Calculated properties

formula	space group	system	functional	remark	result	observed
Hf2ZrS4Se2	Cm	sheet, 1 layer	r2SCAN+rVV10	-	E_vac − E_VBM 6.3 eV	-
Cs2IBr3	Cm	-	CAM-B3LYP	-	ΘD (elastic) 71.03 K	-
Sn4IrNi3La2	P-4m2	neutral vacancy on the La sublattice (V_La), supercell size: 30 atoms	DFT-r2SCAN	-	mean outward displacement of first-shell atoms from the defect site -0.031 Å; greatest distance moved by any host atom 0.236 Å	-
CrSeI	Pmmn	2D sheet, 2 monolayers	DFT-HSE06	-	computed band gap 1.0 eV	-
MnSn4Te5	I4	neutral Te vacancy (next to 1 Mn and 5 Sn), 30-atom cell	HISS	not the ground state; doubtful: the moment doesn't fit the electron count, so bands are partly filled on this k-mesh	computed highest occupied to lowest unoccupied eigenvalue gap 0.000 eV; total magnetic moment per cell 14.45 Bohr magnetons; max. atomic spin moment ms 4.688 Bohr magnetons	-
Al3InP3As	P1	-	DFT-r2SCAN	-	unit-cell parameter a 3.978 Å; b lattice parameter 6.895 Å; unit-cell edge length c 6.899 Å	-
Ga4Pd3IrCa2	C222	Cd replacing Ga (Cd_Ga) (site 1 of 3), site fraction 1/12	DFT-r2SCAN	-	substitution energy 0.6 eV	-
KEuPdO3	C2/m	Pb substituting for Eu, 1 in 6	PET-OMat-S+D3(BJ) (machine-learned potential)	-	substitution energy 5.0 eV	-
Co2La2GeSi	P4mm	neutral Si interstitial (Si_i), 24-atom host supercell, chemical potentials taken from the elemental phases	DFT-PBEsol	-	formation energy E_f 1.2 eV	-
SnSi4C	Cm	-	DFT-HSE06	-	N(E) within ~0.4 eV of EF 0.084 states/eV per atom	-
hexagonal WO3	P6/mmm	Sc substituting for W, 1 in 6	DFT-r2SCAN	-	total magnetic moment per cell 3 Bohr magnetons; max. atomic spin moment ms 0.287 Bohr magnetons	-
NiPtFe2(11-20) slab	R-3m	5.2 Å thin film	DFT-PBEsol	-	total magnetic moment per atom 1.7 μB per atom	-
Ni6HfSi4	P-6m2	neutral vacancy on the Ni sublattice (V_Ni) (11-fold site), supercell size: 33 atoms	HSE12s	doubtful: the average over energy may be far from the value at the Fermi level itself, and can even change the other way	N(E) within ~0.4 eV of EF 0.367 states/eV per atom	-
RbCaCl3	P4/mbm	(101) surface, 8.7 Å film	DFT-HSE06	-	computed minimum direct band gap 6.089 eV	-
high tridymite (silica)	-	-	DFT-HSE06	-	E_form -3.0 eV per atom	SiO2 (α quartz, P3121): formation enthalpy -911 kJ/mol (298.15 K)
Mg2Ga10B3N3P12	Cm	far pair	DFT-PBEsol	doubtful	total magnetic moment per cell 0.365 Bohr magnetons; max. atomic spin moment ms 0.031 Bohr magnetons	-
SnZn8Cu4	C2/m	Hg replacing Zn (Hg_Zn) (14-fold site), site fraction 1/16	PET-MAD-S 1.6 (machine-learned potential)	-	substitution energy 0.5 eV	-
Al3Ga2InP6	P3m1	neutral vacancy on the Al sublattice (V_Al) (site 3 of 3), supercell size: 48 atoms	DFT-r2SCAN	-	mean outward displacement of first-shell atoms from the defect site 0.015 Å; greatest distance moved by any host atom 0.333 Å	-
CuNiZrSi2	I-4m2	Nb replacing Zr (Nb_Zr), site fraction 1/5	DFT-PBEsol	-	N(E) within ~0.4 eV of EF 0.293 states/eV per atom	-
Ni3AlTe4	I-42m	-	DFT (LDA)	-	computed band gap 0.0 eV	-
ZnPdTi2	F-43m	Mn replacing Ti (Mn_Ti) (next to 4 Pd and 4 Ti), site fraction 1/16	DFT-PBEsol	-	N(E) within ~0.4 eV of EF 0.875 states/eV per atom; electron spin polarization in an energy window around EF 53.94 %; total magnetic moment per cell 19.03 Bohr magnetons; max. atomic spin moment ms 3.431 Bohr magnetons	-
CuRh3Fe2	P-3m1	-	DFT-PBEsol	-	lowest optical phonon frequency at Γ (imaginary shown as negative) 73.40 cm^-1	-
TaBaSe3	P63/mmc	-	BEEF-vdW	-	N(E) within ~0.4 eV of EF 0.388 states/eV per atom	-
TaLa2N3O(100) slab	Immm	9.9 Å thin film	DFT-PBEsol	-	E_vac − E_CBM 2.2 eV	-
VNbP	P31m	neutral Nb-on-vanadium antisite defect (Nb_V), supercell size: 27 atoms	r2SCAN+SOC	-	N(E) within ~0.4 eV of EF 0.583 states/eV per atom	-
Al6Ni3Co2Ru(100) slab	P2/m	18.1 Å thin film	DFT-HSE06	doubtful	WF 4.5 eV	-
Al2Ga2BAs5(11-20) slab	R3m	7.8 Å thin film	HISS	-	E_vac − E_CBM 4.0 eV	-
TaHf3Se8	P-3m1	neutral Ta-on-Hf antisite defect (Ta_Hf) (site 2 of 2), 36-atom host supercell, chemical potentials taken from the elemental phases	r2SCAN+rVV10	doubtful: it includes the strain energy of another functional's geometry	formation energy E_f 2.2 eV	-
Co4Fe3Cr	Fmm2	-	DFT-r2SCAN	doubtful: it includes the strain energy of another functional's geometry	E_form 0.2 eV per atom	-
NiPd3Se4	P42/m	Bi replacing Pd (Bi_Pd) (site 1 of 2), site fraction 1/12	DFT-HSE06	doubtful: it includes the strain energy of another functional's geometry	substitution energy 1.5 eV	-
Al2In2Sc3N7	R-3m	Zn replacing In (Zn_In), 16.7% Zn doping	DFT-PBEsol	doubtful: two programs disagree under PBEsol	total magnetic moment per cell 0.368 Bohr magnetons	-
Mg4SnGeO8	F-43m	-	PBEsol+D3(BJ)	-	direction-averaged hole mass mh (harmonic mean) 0.820 m₀	-